[HSE06] wurtzite AlN, (V_Al–Y_Al) defect complex, charge -1, spin 1, about Cs symmetry, nucleus: Al with 4 N at 1.86 to 1.89 Å, 1.86 Å from the atom with the most spin, mean of 2 alike (remark: the isotropic part lacks core polarization): ²⁷Al Fermi contact coupling A_iso = -14.1 MHz, axial part b of the aluminum-27 hyperfine interaction (A∥ = A_iso + 2b) = 0.44 MHz